Simulation summary

CoFe in Cmme, (010) surface, 4.0 Å film | EAM (force field) | surface energy: 1.77 J m⁻²
TiSe in P63/mmc, (10-10) surface plane, 11.6 Å film | PBEsol | surface energy: 1.07 J m⁻²
CdZnSSe in R3m, (11-20) surface plane, 6.0 Å film | Stillinger-Weber (force field) | surface energy: 0.87 J m⁻²
Ag, (001) surface plane, 8.1 Å film | PBE | surface energy: 0.80 J m⁻² [observed: Ag (Fm-3m): mean surface energy = 1.14 J/m²]